DFT results

iron gallium germanide (Fe6GaGe) (Fm-3m); LAK (remark: doubtful: it includes the strain energy of another functional's geometry); E_mix (ref. Fe3Ge and Fe3Ga, both Pm-3m) -0.261 meV per atom